Computed values

Calculations on a sheet of WMoO6 (+1.5% biaxial strain in its plane) with DFT (PBE) yield a strain energy per atom of 3.734 meV atom⁻¹ and an average in-plane stress (tensile positive) of 2.465 N/m.
Calculations on cubic double perovskite Ba₂NbO₆Y ([110], [001] shear strain component = +5.4%) with PET-OMAD-S (machine-learned potential) yield a strain energy per atom of 4.977 meV atom⁻¹ and a shear stress of 3.365 GPa.
Calculations on AlCuGeSe₄ (space group I4̄) ((100) biaxial strain, ε∥ = +2%, ε⊥ = 0) with PET-MAD-S 1.6 (machine-learned potential) yield a strain energy per atom of 5.508 meV atom⁻¹ and a direction-averaged in-plane stress σip (positive for tension) of 1.806 GPa.
With DFT (PBEsol), we obtain for ordered AlP₀.₈As₀.₂ (space group I4̄) (uniaxially strained by -2.4% along [001]) a strain energy per atom of 2.951 meV atom⁻¹ and an axial stress under uniaxial loading (tensile positive) of -1.799 GPa.
With PET-OMAD-S (machine-learned potential), we obtain for cubic Br₃CsSn (under biaxial strain of +0.5% in the (110) plane) a strain energy per atom of 0.200 meV atom⁻¹ and a direction-averaged in-plane stress σip (positive for tension) of 0.169 GPa.
Calculations on a 2D form of Hf₃Se₅Te (+1.2% equibiaxial in-plane strain) with MACE-MPA-0 (machine-learned potential) yield a strain energy per atom of 2.617 meV atom⁻¹ and an average in-plane stress (tensile positive) of 0.807 N/m.
With PBE+D3(BJ), we obtain for BiSb₃Se₃Te₃ (space group R3m) (under biaxial strain of +1.6% in the (001) plane) a strain energy per atom of 3.508 meV atom⁻¹ and a direction-averaged in-plane stress σip (positive for tension) of 1.186 GPa.
Calculations on ordered GaTe₀.₅S₀.₅ (space group R3̄m) (under biaxial strain of +0.5% in the (101̄0) plane) with PET-OMat-S (machine-learned potential) yield a strain energy per atom of 0.015 meV atom⁻¹ and a direction-averaged in-plane stress σip (positive for tension) of 0.034 GPa.
With DFT (PBE), we obtain for ordered PbSe₀.₁₂₅Te₀.₈₇₅ (space group C2/m) (uniaxially strained by +0.8% along [010]) a strain energy per atom of 0.307 meV atom⁻¹ and an axial stress under uniaxial loading (tensile positive) of 0.363 GPa.
Calculations on Pt₃S₄Se₂ (space group P3̄m1) (under biaxial strain of +3% in the (0001) plane) with HSEsol (remark: doubtful: it includes the strain energy of another functional's geometry) yield a strain energy per atom of 64.88 meV atom⁻¹.
With DFT-LDA, we obtain for Ga2TeSe (space group R3m) (+1% biaxial strain in the (0001) plane) a strain energy per atom of 1.496 meV atom⁻¹ and a direction-averaged in-plane stress σip (positive for tension) of 0.900 GPa.
With PET-OMAD-S (machine-learned potential), we obtain for O₆Pb₂TiZr (space group I4mm) ((001) biaxial strain, ε∥ = +2%, ε⊥ = 0) a strain energy per atom of 10.22 meV atom⁻¹ and a direction-averaged in-plane stress σip (positive for tension) of 5.838 GPa.
With SevenNet-l3i5 (machine-learned potential), we obtain for GaIn₂N₄Y (space group Pm) (uniaxially strained by +1% along [001]) a strain energy per atom of 0.625 meV atom⁻¹ and an axial stress under uniaxial loading (tensile positive) of 1.305 GPa.
Calculations on Mg3MnO4 (space group Pm-3m) (-1% biaxial strain in the (001) plane) with rigid-ion Morse (force field) yield a strain energy per atom of 1.972 meV atom⁻¹ and a direction-averaged in-plane stress σip (positive for tension) of -3.276 GPa.
Calculations on Hf₂N₃V (space group P2/m) (under biaxial strain of -2.4% in the (001) plane) with MACE-MPA-0 (machine-learned potential) yield a strain energy per atom of 15.98 meV atom⁻¹ and a direction-averaged in-plane stress σip (positive for tension) of -9.882 GPa.
With Buckingham (force field), we obtain for rutile TiO2 (space group P42/mnm) (-1% biaxial strain in the (001) plane) a strain energy per atom of 2.935 meV atom⁻¹ and a direction-averaged in-plane stress σip (positive for tension) of -4.712 GPa.